Calculated properties

Within r²SCAN+SOC, triclinic C11H6AgNO4 (No. 2) is found to have a spin-splitting energy ΔE (VB) of 0.00 meV, a valence-band spin-splitting constant of 0.00 eV Å, a spin splitting of the conduction band of 0.00 meV and a k-linear conduction-band spin-splitting coefficient of 0.00 eV Å.
Within r²SCAN+SOC, triclinic C14H14IN3O3S (No. 2) is found to have a spin-splitting energy ΔE (VB) of 0.00 meV, a valence-band spin-splitting constant of 0.00 eV Å, a spin splitting of the conduction band of 0.00 meV and a k-linear conduction-band spin-splitting coefficient of 0.00 eV Å.
KNaTl2Br8 (I-4) was studied in r²SCAN+SOC, where its spin-splitting energy ΔE (VB) equals 0.00 meV and its spin splitting of the conduction band equals 0.00 meV.
Within r²SCAN+SOC, monoclinic Cs2Tl3F5 (cesium thallium fluoride) (No. 12) is found to have a spin-splitting energy ΔE (VB) of 0.00 meV, a valence-band spin-splitting constant of 0.00 eV Å, a spin splitting of the conduction band of 0.00 meV and a k-linear conduction-band spin-splitting coefficient of 0.00 eV Å.
Within r²SCAN+SOC, cubic NaBa2CuH6 (sodium barium copper hydride) (No. 225) is found to have a spin-splitting energy ΔE (VB) of 0.00 meV, a valence-band spin-splitting constant of 0.00 eV Å, a spin splitting of the conduction band of 0.00 meV and a k-linear conduction-band spin-splitting coefficient of 0.00 eV Å.
rhombohedral ordered Ba0.5Sr0.5BeCl4 (No. 148) was studied in r²SCAN+SOC, where its spin-splitting energy ΔE (VB) equals 0.00 meV, its valence-band spin-splitting constant equals 0.00 eV Å, its spin splitting of the conduction band equals 0.00 meV and its k-linear conduction-band spin-splitting coefficient equals 0.00 eV Å.
triclinic C15H11Cl2NO2 (No. 2) was studied in r²SCAN+SOC, where its spin-splitting energy ΔE (VB) equals 0.00 meV, its valence-band spin-splitting constant equals 0.00 eV Å, its spin splitting of the conduction band equals 0.00 meV and its k-linear conduction-band spin-splitting coefficient equals 0.00 eV Å.
Within r²SCAN+SOC, tetragonal Cs2InI5 (cesium indium iodide) (No. 107) is found to have a spin-splitting energy ΔE (VB) of 110 meV, a valence-band spin-splitting constant of 0.58 eV Å, a spin splitting of the conduction band of 0.00 meV and a k-linear conduction-band spin-splitting coefficient of 0.09 eV Å.